HfVW in No. 74 | PBE | B0: 186 GPa